Computed values

| crystal | space group | theory | result |
|---|---|---|---|
| Ga4CaBa | Imm2, no. 44 | DFT (r2SCAN) | mean Bader charge on barium atoms 1.10 e; mean Bader charge on calcium atoms 1.34 e; mean Bader charge on gallium atoms -0.61 e |
| In3Ti4Hf | P4/mmm, no. 123 | DFT (r2SCAN) | mean Bader charge on hafnium atoms 0.29 e; mean Bader charge on titanium atoms 0.71 e; mean Bader charge on indium atoms -1.05 e |
| InPd12Cr3 | P4/mmm, no. 123 | DFT (r2SCAN) | mean Bader charge on chromium atoms 1.03 e; mean Bader charge on palladium atoms -0.33 e; mean Bader charge on indium atoms 0.84 e |
| PaMnKO5 | C2/c, no. 15 | r²SCAN+U | mean Bader charge on potassium atoms 0.86 e; mean Bader charge on manganese atoms 1.92 e; mean Bader charge on protactinium atoms 3.00 e; mean Bader charge on oxygen atoms -1.16 e |
| SrCa2WN4 | Pbca | DFT (r2SCAN) | mean Bader charge on strontium atoms 1.52 e; mean Bader charge on calcium atoms 1.50 e; mean Bader charge on tungsten atoms 2.25 e; mean Bader charge on nitrogen atoms -1.69 e |
| Hf2TiO6 | P42/mnm | DFT (r2SCAN) | mean Bader charge on hafnium atoms 2.74 e; mean Bader charge on titanium atoms 2.40 e; mean Bader charge on oxygen atoms -1.31 e |
| YAg2 | Imma | DFT (r2SCAN) | mean Bader charge on yttrium atoms 1.67 e; mean Bader charge on silver atoms -0.84 e |
| C9H11AlO2Se | P-1, no. 2 | r²SCAN+rVV10 | mean Bader charge on aluminum atoms 2.46 e; mean Bader charge on hydrogen atoms 0.03 e; mean Bader charge on carbon atoms -0.04 e; mean Bader charge on oxygen atoms -1.39 e; mean Bader charge on selenium atoms 0.36 e |
| Ag2TeO5 | Cc, no. 9 | DFT (r2SCAN) | mean Bader charge on silver atoms 1.02 e; mean Bader charge on tellurium atoms 3.40 e; mean Bader charge on oxygen atoms -1.09 e |
| AuLiK3O4 | C2/c, no. 15 | DFT (r2SCAN) | mean Bader charge on potassium atoms 0.83 e; mean Bader charge on lithium atoms 0.88 e; mean Bader charge on gold atoms 1.07 e; mean Bader charge on oxygen atoms -1.11 e |
| C15H14Cl2CuN6O2 | P-1 | r²SCAN+rVV10 | mean Bader charge on copper atoms 1.05 e; mean Bader charge on carbon atoms 0.16 e; mean Bader charge on oxygen atoms -0.67 e; mean Bader charge on nitrogen atoms -0.34 e; mean Bader charge on hydrogen atoms 0.08 e; mean Bader charge on chlorine atoms -0.60 e |
| C17H14O5S | P-1, no. 2 | r²SCAN+rVV10 | mean Bader charge on carbon atoms 0.12 e; mean Bader charge on hydrogen atoms 0.08 e; mean Bader charge on oxygen atoms -1.27 e; mean Bader charge on sulfur atoms 3.19 e |
| Fe4WNb | F-43m, no. 216 | DFT (r2SCAN) | mean Bader charge on niobium atoms 1.04 e; mean Bader charge on tungsten atoms -0.07 e; mean Bader charge on iron atoms -0.24 e |
| Ag2PtSr6 | P2_1/c, no. 14 | DFT (r2SCAN) | mean Bader charge on strontium atoms 1.05 e; mean Bader charge on platinum atoms -2.27 e; mean Bader charge on silver atoms -2.03 e |
| Hf3S4 | Cmmm, no. 65 | DFT (r2SCAN) | mean Bader charge on hafnium atoms 1.89 e; mean Bader charge on sulfur atoms -1.42 e |
| GaPtYLa | Amm2, no. 38 | DFT (r2SCAN) | mean Bader charge on lanthanum atoms 1.33 e; mean Bader charge on yttrium atoms 1.63 e; mean Bader charge on platinum atoms -1.96 e; mean Bader charge on gallium atoms -1.01 e |
| SrGeP | P4/nmm, no. 129 | r²SCAN+rVV10 | mean Bader charge on strontium atoms 1.44 e; mean Bader charge on germanium atoms -0.03 e; mean Bader charge on phosphorus atoms -1.41 e |
| Sn2Na2KI7 | Imm2, no. 44 | r²SCAN+rVV10 | mean Bader charge on potassium atoms 0.89 e; mean Bader charge on sodium atoms 0.86 e; mean Bader charge on tin atoms 0.96 e; mean Bader charge on iodine atoms -0.65 e |
| PdAl | P213 | DFT (r2SCAN) | mean Bader charge on palladium atoms -1.84 e; mean Bader charge on aluminum atoms 1.84 e |
| Os2NiCaO8 | Cmmm, no. 65 | r²SCAN+U | mean Bader charge on calcium atoms 1.61 e; mean Bader charge on nickel atoms 1.42 e; mean Bader charge on osmium atoms 2.52 e; mean Bader charge on oxygen atoms -1.01 e |
| ZrHf3Sc2N6 | C2/m, no. 12 | DFT (r2SCAN) | mean Bader charge on scandium atoms 1.76 e; mean Bader charge on hafnium atoms 2.13 e; mean Bader charge on zirconium atoms 1.97 e; mean Bader charge on nitrogen atoms -1.98 e |
| AuCuSc2 | P4/mmm, no. 123 | DFT (r2SCAN) | mean Bader charge on scandium atoms 1.58 e; mean Bader charge on copper atoms -1.24 e; mean Bader charge on gold atoms -1.93 e |
| Y5CoSe4 | I4/m | DFT (r2SCAN) | mean Bader charge on yttrium atoms 1.67 e; mean Bader charge on cobalt atoms -2.40 e; mean Bader charge on selenium atoms -1.49 e |
| C5H5NIBr | P-1 | r²SCAN+rVV10 | mean Bader charge on carbon atoms 0.20 e; mean Bader charge on hydrogen atoms 0.21 e; mean Bader charge on nitrogen atoms -1.37 e; mean Bader charge on iodine atoms -0.70 e; mean Bader charge on bromine atoms -0.01 e |